First-principles data

| Formula | System | Method | Remark | Average formation energy ΔE_form per adsorbed species at 2.9 adsorbates/nm², with gaseous CH4, NH3 and H2 as references [eV] |
|---|---|---|---|---|
| adlayer of CN on the Al termination of Al3Ta(110) | slab area 1.4 × 10⁻¹⁴ cm² per cell | optB88-vdW//rev-vdW-DF2 | not checked against measurements; the surface itself rearranges; lies above a mixture of thinner and denser layers in rev-vdW-DF2 | 1.97 |